* diamond (carbon), Au_C, using elemental reference phases for the atomic chemical potentials: r2SCAN with HSE06 band edges (remark: not converged with the cell's size; not checked against measurements) formation energy (EF = Eg/2) 15.43 eV, ground-state defect charge for EF − EV = Eg/2 0.00 e
* t-zirconium dioxide, Cu_Zr, using elemental reference phases for the atomic chemical potentials: rev-vdW-DF2 with HSE06 band edges (remark: not checked against measurements) formation energy (EF = Eg/2) 9.32 eV, ground-state defect charge for EF − EV = Eg/2 -2 e
* orthorhombic ordered Hf0.5Zr0.5O2 in Cmmm, orthorhombic, Cu_i, using elemental reference phases for the atomic chemical potentials: r2SCAN with HSE06 band edges (remark: a lower state may be missing; not checked against measurements) formation energy (EF = Eg/2) 1.78 eV, ground-state defect charge for EF − EV = Eg/2 1 e
* monoclinic ordered In0.125Al0.875N in Cm, monoclinic, Be_Al, ordered alloy, Wyckoff 4b, NN: 4 N, d_avg = 1.89 Å, Δμi = 0 vs. pure elements: rev-vdW-DF2 with HSE06 band edges (remark: not checked against measurements) formation energy (EF = Eg/2) 1.88 eV, ground-state defect charge for EF − EV = Eg/2 -1 e
* bixbyite indium(III) oxide, Mn_In, Wyckoff position 24d, 6 O neighbors, mean distance 2.19 Å, chemical potentials referenced to the elemental phases (Δμi = 0): rev-vdW-DF2 with HSE06 band edges (remark: a lower state may be missing; not checked against measurements) formation energy (EF = Eg/2) -1.17 eV, ground-state defect charge for EF − EV = Eg/2 1 e
* cubic gallium phosphide, Ti_i, using elemental reference phases for the atomic chemical potentials: HSE06 (remark: a lower state may be missing; a hybrid suits this metal reservoir poorly; not checked against measurements) formation energy (EF = Eg/2) 1.62 eV, ground-state defect charge for EF − EV = Eg/2 1 e, energy of formation for net charge +3 with the electron chemical potential at the VBM -0.31 eV, energy of formation for net charge +2 with the electron chemical potential at the VBM -0.21 eV, energy of formation for net charge +1 with the electron chemical potential at the VBM 0.49 eV, energy of formation for net charge 0 with the electron chemical potential at the VBM 2.56 eV
* beta-silicon nitride, C_Si, using elemental reference phases for the atomic chemical potentials: rev-vdW-DF2 with HSE06 band edges (remark: not checked against measurements) formation energy (EF = Eg/2) 5.19 eV, ground-state defect charge for EF − EV = Eg/2 0.00 e
* CuAu-ordered GaAlAs2 in P-4m2, Mo on Al's site, an ordered alloy, with the pure elements as reservoirs: r2SCAN with HSE06 band edges (remark: not checked against measurements) formation energy (EF = Eg/2) 2.99 eV, ground-state defect charge for EF − EV = Eg/2 1 e
* hafnon (hafnium silicate), Nb_Hf, using elemental reference phases for the atomic chemical potentials: rev-vdW-DF2 with HSE06 band edges (remark: not checked against measurements) formation energy (EF = Eg/2) 3.29 eV, ground-state defect charge for EF − EV = Eg/2 1 e
* monoclinic ordered Sc0.125Al0.875N in Cm, monoclinic, As_i, atomically ordered alloy, each species in equilibrium with its pure elemental phase: HSE06 (remark: a lower state may be missing; not checked against measurements) formation energy (EF = Eg/2) 7.04 eV, ground-state defect charge for EF − EV = Eg/2 0.00 e, energy of formation for net charge +3 with the electron chemical potential at the VBM 0.62 eV, energy of formation for net charge +1 with the electron chemical potential at the VBM 4.82 eV, energy of formation for net charge 0 with the electron chemical potential at the VBM 7.04 eV, energy of formation for net charge -1 with the electron chemical potential at the VBM 10.58 eV
* 2H-tungsten diselenide, Ge_Se, using elemental reference phases for the atomic chemical potentials: HSE06 (remark: not checked against measurements) formation energy (EF = Eg/2) 2.88 eV, ground-state defect charge for EF − EV = Eg/2 -1 e, energy of formation for net charge 0 with the electron chemical potential at the VBM 3.15 eV, energy of formation for net charge -1 with the electron chemical potential at the VBM 3.64 eV, energy of formation for net charge -2 with the electron chemical potential at the VBM 4.79 eV
* wurtzite ZnO in P63mc, F on O's site, with the pure elements as reservoirs: r2SCAN with HSE06 band edges (remark: not checked against measurements) formation energy (EF = Eg/2) -1.45 eV, ground-state defect charge for EF − EV = Eg/2 1 e
* In3AlAs4 in P-43m, O on As's site, an ordered alloy, with the pure elements as reservoirs: rev-vdW-DF2 with HSE06 band edges (remark: not checked against measurements) formation energy (EF = Eg/2) -1.74 eV, ground-state defect charge for EF − EV = Eg/2 1 e
* cubic yttria in Ia-3, cubic, Ag_i, using elemental reference phases for the atomic chemical potentials: rev-vdW-DF2 with HSE06 band edges (remark: a lower state may be missing; not checked against measurements) formation energy (EF = Eg/2) 3.46 eV, ground-state defect charge for EF − EV = Eg/2 1 e
* zinc-blende GeSi in F-43m, Li on Si's site, with the pure elements as reservoirs: HSE06 (remark: not checked against measurements) formation energy (EF = Eg/2) 2.35 eV, ground-state defect charge for EF − EV = Eg/2 -1 e, energy of formation for net charge +1 with the electron chemical potential at the VBM 2.50 eV, energy of formation for net charge 0 with the electron chemical potential at the VBM 2.55 eV, energy of formation for net charge -1 with the electron chemical potential at the VBM 2.90 eV, energy of formation for net charge -2 with the electron chemical potential at the VBM 3.57 eV
* wurtzite cadmium selenide in P63mc, hexagonal, Ag_Cd, using elemental reference phases for the atomic chemical potentials: HSE06 (remark: not checked against measurements) formation energy (EF = Eg/2) 1.81 eV, ground-state defect charge for EF − EV = Eg/2 -1 e, energy of formation for net charge 0 with the electron chemical potential at the VBM 2.21 eV, energy of formation for net charge -1 with the electron chemical potential at the VBM 2.60 eV